formula  symmetry  theory  atomic volume [Å³/atom]
orthorhombic CuIr3  Pmmm  r2SCAN+SOC  13.6